DFT results

We ran r²SCAN+rVV10 on an F atom (bonded to Si; one of 4 alike) of intact adsorbed SiF4 on (0001) face of wurtzite-structure ZnO after hydroxylation, carrying 5.6 OH bridges per nm² (θ = 0.92 nm⁻²) (remark: the slab has an unscreened polarization field; a bond of the surface opens) and found that its d(F–Si) is 1.58 Å and its height h above the top non-H atom of the adsorbate-free slab is 2.7 Å.